First-principles data

tetragonal Ag2HgO2 (No. 92); r2SCAN+rVV10; rigidity modulus: 16 GPa; E: 44 GPa
monoclinic La2InSe4Cl (No. 12); r2SCAN+rVV10; magnetization M: 0.0 μ_B/atom
double perovskite Ba2CdWO6; r2SCAN+U; rigidity modulus: 61 GPa; E: 159 GPa
tetragonal Lu2YHfN4 (No. 123); r2SCAN; magnetization M: 0.0 μ_B/atom
orthorhombic BaNi2Sn2 (No. 63); r2SCAN; magnetization M: 0.0 μ_B/atom
monoclinic AuO2 (No. 10); r2SCAN; mass per unit volume: 9.79 g/cc; energy relative to the most stable decomposition products: 229 meV/atom; cohesive energy per atom: 2.93 eV per atom
Li8Sb2O7 (Cm); r2SCAN; magnetization M: 0.0 μ_B/atom
rhombohedral CsLu2F7 (No. 166); HSE06; calculated VBM–CBM gap: 8.9 eV
tetragonal K4O3 (No. 127); PBE; formation energy per atom: -1.0 eV per atom
hexagonal ZrZn3 (No. 194); r2SCAN; volume per atom: 16 Å³/atom
hexagonal ZrRh3B2 (No. 191); r2SCAN; magnetization M: 0.0 μ_B/atom
K2PdTe2 (Immm); r2SCAN+rVV10; magnetization M: 0.0 μ_B/atom
trigonal Ti3Fe4Sb3 (No. 156); r2SCAN (remark: the magnetic order is undecided); maximum atomic magnetic moment μ_max: 1.75 Bohr magnetons; μ_0M_s: 0.00 T; absolute DOS spin polarization at EF: 0.0 %; magnetic energy difference ΔE = E_other − EFM (lowest-energy other order): -14 meV per magnetic atom
MgBe2Se3 (Cc); r2SCAN; formation energy per atom: -1.1 eV per atom
CaZrO2 (P63/mmc); PBE; volume per atom: 13 Å³/atom
trigonal WReSiN3 (No. 164); r2SCAN; mass per unit volume: 11.38 g/cc; cohesive energy per atom: 6.43 eV per atom; DOS(EF): 0.19 per eV per atom